Computed values

Task: estimate the PBEsol on r2SCAN+rVV10 geometries result for an unsupported 8-cation-layer (101) slab cleaved from ferroelectric o-ZrO₂ (Pca21) (bulk polarization along c, both surfaces with 1 HCl adsorbed apiece per 37 Å² cell, surface polarity assigned as cleaved) (remark: not checked against measurements).
Answer: E_rel of the parent crystal (reference: bulk monoclinic P21/c) 52.3 meV per cation

Task: estimate the LDA on r2SCAN+rVV10 geometries result for an unsupported (112) nanosheet comprising 8 cationic layers of t-Hf₀.₅Zr₀.₅O₂ (P42/nmc) (indices based on a 3.6 × 3.6 × 5.2 Å unit cell, layered Hf/Zr ordering, 1 adsorbed H₂O per face, 37 Å² surface cell) (remark: not checked against measurements).
Answer: E_rel of the parent crystal (reference: bulk monoclinic P21/c) 84.7 meV per cation

Q: What does LDA on r2SCAN+rVV10 geometries give for an unsupported (101) nanosheet comprising 5 cationic layers of t-HfO₂ (P42/nmc) (2 oxygen per 45 Å² of each face exchanged for 2 fluorine apiece, indices for lattice parameters 3.6, 3.6 and 5.2 Å) (remark: not checked against measurements)?
A: The E_rel of the parent crystal (reference: bulk monoclinic P21/c) is 114.6 meV per cation.